{"formula": "I-42d ZnGeP2(110) on I-42d AgGaS2(110)", "xc": "r2SCAN+rVV10", "remark": "this method missed its lab check", "E_v(ZnGeP2) - E_v(AgGaS2) [eV]": 0.58, "E_c(ZnGeP2) - E_c(AgGaS2) [eV]": 0.40}
{"formula": "interface of Ga0.6875Al0.3125N with Ga0.875Al0.125N, strained to GaN (0001)", "xc": "HSE06 + spin-orbit coupling", "remark": "this method failed a lab check: barrier for holes", "E_v(Ga0.6875Al0.3125N) - E_v(Ga0.875Al0.125N) [eV]": -0.112}
{"formula": "crystalline Nb in contact with a-Al2O3, with 2 O/nm² at the interface", "xc": "DFT (r2SCAN)", "remark": "a learned potential made the glass; this method failed its lab check", "EWF [eV]": 3.891}
{"formula": "tetragonal ZnF2(100)/monoclinic ZrS3(001) interface", "xc": "r2SCAN+rVV10", "work per unit area to separate the interface into two free surfaces [J/m2]": 0.22, "shortest nearest-neighbour distance across the interface [Å]": 3.07, "interfacial dipole shift [eV]": 0.30}